{"formula": "3-atom Ir cluster on F-covered Si(100)-(2×1), each dimer atom bearing one F", "case": "lowest-energy configuration found, surface reaction allowed", "xc": "r²SCAN+rVV10", "remark": "this method missed its lab check; may include a change of the surface itself; an atom lies within the surface; it reacts with the surface, and a lower structure may well be missing", "excess energy per atom relative to the bulk metal [eV]": 0.47, "average binding energy per atom of the supported cluster, free-atom reference (positive = bound) [eV]": 7.10}